DFT results

Calculations on CaCo5 [P6/mmm] (under +2.4% shear between [11-20] and [1-100]) with PBEsol yield a density of states within about 0.2 eV of the Fermi level of 1.502 states/eV per atom, a spin polarisation near the Fermi level of -81.96 %, a largest spin moment on one atom of 1.641 μB, an energy relative to the unstrained cell of 1.157 meV/atom and a shear stress of 1.209 GPa.

Calculations on La4Al3Ga [C2/m] with rVV10 yield a density of states within about 0.2 eV of the Fermi level of 0.537 states/eV per atom.